Simulation summary

ZrO2 [Pca21], +3% biaxial strain in the (100) plane by DFT (PBE) (remark: without LO-TO splitting) -> highest optical phonon frequency at Γ 657 cm-1; vs measured: unstrained ZrO2 (monoclinic, P21/c): highest zone-centre phonon = 757 cm⁻¹ (highest Raman-active mode, Raman spectroscopy)
Al₂CuTi₃ [P2/m, #10] by EAM (force field) (remark: without LO-TO splitting) -> highest optical phonon frequency at Γ 314 cm-1